DFT results

[r²SCAN+U] Cu2MnTeO6 (R3): log moment slope with log volume = 0.23, hydrostatic bulk modulus = 159 GPa